AgInSiS4 [I-4] | r²SCAN | high-frequency edge of the phonon DOS 552 1/cm | highest long-wavelength LO phonon frequency ω_LO 552 1/cm | mean phonon frequency 228 1/cm | T_D derived from the average phonon frequency 438 K | max. phononic bandgap width 59 1/cm | vibrational energy at 0 K 42.5 meV/atom
tetragonal barium erbium zinc oxide Ba5Er8Zn4O21 [I4/m, no. 87] | r²SCAN | high-frequency edge of the phonon DOS 616 1/cm | highest long-wavelength LO phonon frequency ω_LO 610 1/cm | mean phonon frequency 274 1/cm | T_D derived from the average phonon frequency 526 K | max. phononic bandgap width 0 1/cm | vibrational energy at 0 K 51.0 meV/atom
orthorhombic barium zinc antimonide BaZn2Sb2 [Pnma, no. 62] | r2SCAN+rVV10 (remark: may be too low, without LO-TO splitting) | high-frequency edge of the phonon DOS 201 1/cm
rhombohedral magnesium zinc titanium oxide MgZnTi2O6 [R3, no. 146] | r²SCAN | high-frequency edge of the phonon DOS 791 1/cm | highest long-wavelength LO phonon frequency ω_LO 791 1/cm | mean phonon frequency 382 1/cm | T_D derived from the average phonon frequency 733 K | max. phononic bandgap width 6 1/cm | vibrational energy at 0 K 71.1 meV/atom
YCu2ScTe4 [P2/m] | r2SCAN+rVV10 | high-frequency edge of the phonon DOS 237 1/cm | highest long-wavelength LO phonon frequency ω_LO 237 1/cm | mean phonon frequency 121 1/cm | T_D derived from the average phonon frequency 233 K | max. phononic bandgap width 0 1/cm | vibrational energy at 0 K 22.6 meV/atom
TiMnCoSi [F-43m] | r²SCAN | high-frequency edge of the phonon DOS 455 1/cm | highest long-wavelength LO phonon frequency ω_LO 431 1/cm | mean phonon frequency 286 1/cm | T_D derived from the average phonon frequency 549 K | max. phononic bandgap width 0 1/cm | vibrational energy at 0 K 53.2 meV/atom
orthorhombic barium lanthanum gallium oxide BaLaGa3O7 [Cmm2, no. 35] | r²SCAN | high-frequency edge of the phonon DOS 824 1/cm | highest long-wavelength LO phonon frequency ω_LO 824 1/cm | mean phonon frequency 330 1/cm | T_D derived from the average phonon frequency 634 K | max. phononic bandgap width 39 1/cm | vibrational energy at 0 K 61.4 meV/atom
rhombohedral rubidium chromium chloride Rb3CrCl6 [R-3c, no. 167] | r2SCAN+U+rVV10 | high-frequency edge of the phonon DOS 332 1/cm | highest long-wavelength LO phonon frequency ω_LO 332 1/cm | mean phonon frequency 145 1/cm | T_D derived from the average phonon frequency 278 K | max. phononic bandgap width 48 1/cm | vibrational energy at 0 K 27.0 meV/atom
orthorhombic calcium manganese arsenide Ca2MnAs2 [Ibam, no. 72] | r²SCAN | high-frequency edge of the phonon DOS 264 1/cm | highest long-wavelength LO phonon frequency ω_LO 258 1/cm | mean phonon frequency 158 1/cm | T_D derived from the average phonon frequency 303 K | max. phononic bandgap width 0 1/cm | vibrational energy at 0 K 29.3 meV/atom
cubic calcium nickel oxide CaNi7O12 [Im-3, no. 204] | r2SCAN+U (remark: has imaginary modes; may be too low, without LO-TO splitting) | high-frequency edge of the phonon DOS 660 1/cm
orthorhombic K2IrCl5·H2O [Pnma, no. 62] | r²SCAN | high-frequency edge of the phonon DOS 3457 1/cm | highest long-wavelength LO phonon frequency ω_LO 3457 1/cm | mean phonon frequency 456 1/cm | T_D derived from the average phonon frequency 875 K | max. phononic bandgap width 1757 1/cm | vibrational energy at 0 K 84.9 meV/atom
orthorhombic thallium silver telluride TlAgTe [Pnma, no. 62] | r2SCAN+rVV10 | high-frequency edge of the phonon DOS 141 1/cm | mean phonon frequency 66 1/cm | T_D derived from the average phonon frequency 127 K | max. phononic bandgap width 12 1/cm | vibrational energy at 0 K 12.4 meV/atom | specific heat c_v at 298 K 0.168 J/(g K)